First-principles data

We ran transition-state theory on rev-vdW-DF2//r²SCAN+rVV10 (no better than guessing on published processes) on the initial uptake of tricarbonyl(2,3-dimethylbutadiene)ruthenium with no inhibitor on Si(100)-(2×1), with one NH2 and one H on each dimer, and every NH2 on the same side of the row versus methylated amorphous SiO2 (a model of SiOCH), with 2.8 Si-CH3 and 1.4 OH per nm² (P_prec = 10 Pa) (remark: this method missed its lab check on sticking probabilities; first steps on ideal surfaces, not a film's selectivity; one patch of a glass that a learned potential made; the limits are for a further step that takes 1 s or no time; the slab may have a lower form; this approach missed its lab check on selectivity; uptake on SiOCH may be too low) and found that its log10 uptake-rate ratio of nitrided Si to SiOCH, lower limit, at 250 °C is -3.2, its log10 uptake-rate ratio of nitrided Si to SiOCH, lower limit, at 350 °C is -2.4, its upper bound on the base-10 logarithm of the ratio of uptake rates on nitrided Si and on SiOCH at 250 °C is -0.7 and its upper bound on the base-10 logarithm of the ratio of uptake rates on nitrided Si and on SiOCH at 350 °C is 0.1.